| Compound | Case | Functional | Remark | Oxygen-17 quadrupolar coupling C_Q [MHz] | Electric-field-gradient (EFG) asymmetry η |
|---|---|---|---|---|---|
| amorphous InGaZnO4 of low density (5.24 g/cm³) | O atom (bonded to 2 In and 1 Zn; 3.39 Å from the defect) at interstitial H (charge +1; as a hydroxyl; nearest metals Zn at 2.6 Å, Zn at 2.6 Å, In at 2.8 Å, In at 2.9 Å and Ga at 3.2 Å) | DFT-r2SCAN | such values missed their lab check; a learned potential made the glass | 5.24 | 0.65 |